DFT results

NbNiAl (F-43m)
functional: r2SCAN
magnetic moment: 0.00 μ_B/atom

Sc2Fe3Co (P63/mmc)
functional: r2SCAN
magnetic moment: 1.15 μ_B/atom

V2Mo3SiB2 (C2)
functional: r2SCAN
magnetic moment: 0.00 μ_B/atom

LaBe2 (P6/mmm)
functional: PBE
magnetic moment: 0.00 μ_B/atom